First-principles data

With r²SCAN, we obtain for SrMgAu2In2 (space group P-3m1) an E<sub>form</sub> of -0.59 eV/atom.
With MS1, we obtain for Ta<sub>3</sub>C<sub>2</sub>S (space group P6<sub>3</sub>/mmc) an electronic DOS in a window of about ±0.4 eV centered on the Fermi energy of 0.319 states/eV per atom.